According to LAK on r2SCAN geometries, an In atom (bonded to 5 O at 2.07 to 2.37 Å) in glassy InGaZnO₄ (defect-free, melt-quenched sample 3) (remark: such values missed their lab check, which had only other elements; a learned potential made the glass) has a ¹¹⁵In NMR quadrupolar coupling parameter C_Q of 156 MHz.